r2SCAN run on one fluorine atom introduced into the amorphous Ta75Si25 structure, energetically preferred site, mean of the cells (remark: a most stable site has a host atom moved to another place, and a lower one may have been missed; a learned potential made the glass) finished: nearest-neighbour distance of F = 2.11 Å, coordination number of F = 4
PW6B95-D3(BJ)//ωB97X-D3(BJ) run on reactant-side complex on the gas-phase abstraction pathway from Ta(CH3O)5 + F to Ta(CH3O)4(HCHO) + HF, S = 1/2 (remark: not checked against measurements) finished: 298 K enthalpy referenced to the isolated reactants = -247.3 kJ/mol
r2SCAN-D4/SMD//B3LYP-D4 run on the aqueous cleavage of the Ge-Ge bond of GeH2(OH)-GeH3 (a cluster model of germanium) by water (helped by H3PO4), 3 further explicit waters, etchant at 1 mol/L, direct path with no adduct (remark: this method missed its lab check; ωB97M-V's barriers for Ge and SiGe are far above those from measured etch rates) finished: Δ‡G at 25 °C (greatest increase from the reactants or any preceding local minimum) = 145.4 kJ/mol, log10 of the Eyring rate constant per bond (s⁻¹) at 25 °C and 1 M etchant = -12.7
rev-vdW-DF2 run on reaction Mo(CH2CHCH2)Cp(CO)2* → Mo(CH2CHCH)Cp(CO)2* + H* on Mo(110) precovered with 9.1 NH per nm², 1.75 nm² surface supercell (remark: this method missed its lab check on clean surfaces' barriers; the layer has a lower arrangement that the search missed; the layer rearranges into a higher form than its reference, and a lower one may exist) finished: barrier height from the adsorbed reactant to the transition state = 0.99 eV, apparent activation energy relative to the gas-phase reactant = -2.04 eV
r2SCAN run on cubic Cu (Fm-3m, No. 225), cleavage fracture on a (100) plane decorated with P_Cu substitutional defects, phosphorus sheet concentration 3.92/nm², equivalent to 1 in every 4 primitive planar cells, neutral supercell, split at an interlayer distance of 1.79 Å (remark: this method missed its lab check) finished: change in relaxed work of separation per P atom (bulk-to-surface segregation energy, negative if embrittling) = -0.87 eV, relative change in relaxed work of separation with respect to the pure crystal = -15.6 %
DD-r2SCAN run on α-Al2O3, complex of Y incorporated on the Al sublattice and Y incorporated on the Al sublattice (Y_{Al}–Y_{Al}), global-minimum configuration found for each charge state (remark: not checked against measurements) finished: trap level Et − Ev (1+/0) = 1.58 eV, dε(+1/0)/dP, referenced to the VBM = -1 meV/GPa, pressure coefficient of EC − ε(+1/0) = 51 meV/GPa
LAK on r2SCAN geometries run on In-Ga-Zn oxide (amorphous, 1:2:1 metal atomic ratio), O atom (bonded to 2 Ga and 1 Zn at 1.82 to 1.93 Å) (the lower in coupling of 2 such), pristine, quenched model 7 (remark: such values missed their lab check; a learned potential made the glass) finished: ¹⁷O quadrupolar coupling constant C_Q = 4.42 MHz
r2SCAN+rVV10 on rev-vdW-DF2 geometries run on bare Au(111), ordered monolayer of the sulfonic acid C18H38O3S (R-SO3H → RSO3* + ½ H2, R = octadecyl) (remark: not checked against measurements; without the herringbone reconstruction; a small difference, which magnifies errors) finished: ΔE per added molecule (3.43 → 3.92 molecules/nm², ΔE < 0 favorable) = -2.3 eV, ΔE per added molecule (3.92 → 4.58 molecules/nm², ΔE < 0 favorable) = -2.5 eV
HISS run on interstitial O near the interfaces of the Si(001)/SiO2/HfO2 stack, 0.9 Å into the amorphous HfO2 from interface 2, the first interface of SiO2 with HfO2, bonded to 1 Hf + 1 O + 1 Si at charge 0, bonded to 1 Hf + 2 Si at charge -2, Fermi level at the VBM of Si, against O2 molecules (remark: one site in one model; includes a wider rearrangement of the stack; not converged with the cell's size; not checked against measurements) finished: E^f (q = 0) = 0.97 eV
r2SCAN with a full core hole run on In-Ga-Zn oxide (amorphous, 2:3:1 metal atomic ratio), O atom (neighbours Zn at 1.96 Å (which has 4 O), In at 2.06 Å (5 O), In at 2.10 Å (5 O); 2.63 Å from the defect) at an O vacancy (charge 0; the missing O was bonded to 2 Ga and 1 Zn; nearest metals Ga at 1.5 Å, Zn at 1.8 Å, In at 2.5 Å, Ga at 3.0 Å and Zn at 3.2 Å) (remark: such values missed their lab check; a learned potential made the glass) finished: chemical shift of the O K absorption edge onset vs. the same atom with the defect absent = -0.86 eV, ΔE_centroid (O K-edge XAS, relative to the same atom without the defect) = -0.12 eV
r2SCAN+rVV10 run on tetragonal (P42/nmc) ZrO2 with Sn on 6.25% of the cation sites, clamped to the polar phase's (111) plane at +2% biaxial strain, in its own lowest orientation, one quasi-random Zr30Sn2O64 cell (remark: the tetragonal cell is distorted, and is tetragonal only on average) finished: effective coordination number of Sn = 5.8, mean bond length at Sn sites = 2.063 Å, effective coordination number of Zr = 6.3, mean bond length at Zr sites = 2.142 Å, effective coordination number of O = 3.2, mean bond length at O sites = 2.138 Å
harmonic transition-state theory on RPBE//rev-vdW-DF2 run on the reaction Hf(CH3O)(MeCp)2(CH3)* → Hf(CH3O)(MeCp)2* + CH3* on Si-terminated HfSi(210) (axes b < c < a) finished: log₁₀(k_−1/s⁻¹), reverse step, per site with θ = 1 for each reacting adsorbate, T = 300 °C = 5.7, log10 of the fraction of gas-phase collisions with the surface that lead to reaction at 300 °C = -17.5